First-principles data

With HSE06-D3(BJ)//r2SCAN+rVV10, we obtain for the reaction Zn-O-H* + AlMe3 → Zn-O-AlMe2* + CH4 (next cycle's ligand exchange; following O-H* + ZnMe2 → O-ZnMe* + CH4 and then O-ZnMe* + H2O → O-Zn(OH)* + CH4; the grafted Zn is bonded to one O and one OH of the surface) on α-cristobalite SiO2(101) with 4.9 single silanols per nm² (1.63 nm² cell) (remark: not checked against measurements) an adsorption energy E<sub>ads</sub> of the reactant (negative = exothermic) of -1.81 eV, a final-state energy with the by-product desorbed, referenced to the isolated reactants of -2.08 eV and a reaction energy ΔE from non-interacting reactants to adsorbed products, desorption not included of -1.99 eV.
With rev-vdW-DF2//r2SCAN+rVV10, we obtain for the etch step (*Si)SiBr3 + Br(g) → *Si• + SiBr4(g) (Br• breaking the last Si-Si back bond; once the site has reacted with 2 HBr) on Si(100)-(2×1) passivated with one H per dimer atom (two per dimer) (1.18 nm² cell) (remark: not checked against measurements; without the halogen atom's spin-orbit coupling) an E<sub>ads</sub> before reaction (negative = bound) of -0.56 eV and an energy change of reaction, separated reactants to products after desorption of -1.53 eV.
Calculations on the reaction AlMe2(OiPr) → AlMe(OiPr)* + Me* (dissociative adsorption) on uncovered Ge(100)-p(2×2) with buckled surface dimers (1.28 nm² cell) with RPBE//r2SCAN+rVV10 (remark: not checked against measurements) yield an E<sub>ads</sub> before reaction (negative = bound) of -0.57 eV, an energy change on going from the separated reactants to the product of -0.68 eV and a reaction energy relative to the separated reactants, product at the best site found of -0.65 eV.